HSE06 hybrid DFT run on diamond-cubic germanium (Fd-3m), substitutional Ta (Ta_Ge) finished: distance from the Ta atom to its nearest neighbour, Ge (charge 0) = 2.51 Å, displacement of the Ta atom from the lattice site (charge 0) = 0.16 Å